formula & symmetry & system & method & remark & result \\
\hline
zinc-blende InAs & F-43m & B on In's site, neutral, 1e20 defects/cm³ & HSE06 (partly with r2SCAN force constants) + T-matrix and Boltzmann transport & the same calculation in r2SCAN missed its lab check & phonon thermal conductivity k_ph at 300 K for a Casimir length of 20 nm 2.72 W/m-K; phonon thermal conductivity k_ph at 300 K for a Casimir length of 100 nm 5.48 W/m-K; phonon thermal conductivity k_ph at 300 K for a Casimir length of 1000 nm 10.9 W/m-K \\
interstitial H in amorphous Ga-Zn oxide (Ga:Zn = 1:5) & - & mean over O sites bonded to 1 Ga + 2 Zn & r²SCAN & a learned potential made the glass; not checked against measurements & energy relative to the average O site, charge +1 -0.16 eV \\
gas-phase reaction SiMe2(OMe)2 → SiMe(OMe)2 + Me & - & - & PBE0-D3(BJ) & - & bond dissociation enthalpy (BDE) at 298 K 385.3 kJ mol⁻¹; reaction entropy at 298 K and 1 bar 168 J/(mol K) \\
amorphous phase of In-Ga-Zn-O with 2:1:2 cation stoichiometry & - & O atom (neighbours In at 2.09 Å (which has 5 O), In at 2.12 Å (4 O), In at 2.23 Å (6 O), In at 2.47 Å (7 O); 2.52 Å from the defect) at an O vacancy (charge 0; the missing O was bonded to 3 In; nearest metals In at 1.8 Å, In at 1.9 Å, In at 2.5 Å, In at 3.2 Å and Zn at 3.5 Å), 1 eV broadening, energies calibrated against the measured ZnO peak & LAK with a full core hole on r2SCAN geometries & such values missed their lab check; a learned potential made the glass & oxygen K-edge XAS onset (0.25 Mb cross-section threshold) 531.23 eV; center of gravity of the O K-edge absorption from 528 to 548 eV 538.23 eV; oxygen K-edge absorption peak energy (1st of 3 peaks) 533.6 eV; hν at the 2nd of 3 O K-edge absorption maxima 538.8 eV; energy of the 3rd of 3 peaks in the O K-edge XAS spectrum 543.5 eV \\
Si(100)-(2×1), with one NH2 and one H on each dimer, and every NH2 on the same side of the row & - & reaction N-H* + InMe3 → N-InMe2* + CH4 (first ligand exchange), 1.18 nm² cell & rev-vdW-DF2//r2SCAN+rVV10 & not checked against measurements & reactant adsorption energy (negative if bound) -0.84 eV; reaction energy after desorption of the gaseous product, relative to the separated reactants -1.35 eV; reaction energy to the adsorbed product state, referenced to the separated reactants, before desorption -1.51 eV; ΔE_des of the gaseous product 0.16 eV \\
a free-standing (110) film of 10 cation layers cut from zinc blende (F-43m) AlN & - & indexed on a 4.4 × 4.4 × 4.4 Å cell, 2×2 cell, with 3 H2O taken up on each face per 54 Å² cell & r2SCAN+rVV10 & this method missed its lab check & surface formation energy (mean of both faces, relative to the crystal and free H2O at 0 K) -0.43 J m-2; [E(slab + n H2O) − E(bare slab) − n E(H2O)]/n -3.566 eV \\
fcc Ir(110) slab with one H adsorbate atom per surface supercell & - & simulation cell covering 125 Å² of surface & LAK + Boltzmann transport & the same calculation in r2SCAN missed its lab check & drift-momentum loss fraction 1 − p on electron scattering (specular = 0) 0.530; excess resistivity × film thickness per surface, thick-film limit, mean over current directions 3.76 μΩ cm nm; dρ/d(1/t) per surface in the thick-film limit, J ∥ [1-10] 2.69 μΩ cm nm; dρ/d(1/t) per surface in the thick-film limit, J ∥ [001] 4.83 μΩ cm nm; diffuse surface scattering cross section per defect 5.9 Å²; Δ(ρt) relative to the clean surface, per defect per nm² 0.41 μΩ cm nm \\
Hf adatom on freestanding monolayer 1T-HfSe2 & - & - & HSE06 & such values missed their lab check & (2+/+) level relative to the valence band maximum 0.62 eV; (2+/+) level's depth below the conduction band minimum 0.74 eV; ε(+2/+1) − E_vac -5.51 eV; (+/0) level relative to the valence band maximum 0.75 eV; (+/0) level's depth below the conduction band minimum 0.61 eV; ε(+1/0) − E_vac -5.38 eV \\